BLYP+D3 gives a Li-on-K substitution in HgKRbTe (#216) (1 in every 8 substituted) a substitution energy E_sub of 0.74 eV.